Formula; Symmetry; Case; Functional; Remark; Surface energy [J/m2]
PtTa7Nb7WO40; Cm; (001) surface; r2SCAN; may be polar; 0.89
Ni12Ir4Ge10BAs5; P1; (01-1) surface, no spin; r2SCAN; -; 1.16
BeLa2Li4O8Si(101) surface; P-42m; -; r2SCAN; -; 0.86
ScTi6Ru7; R-3; (3-1-21) surface; r2SCAN; -; 2.92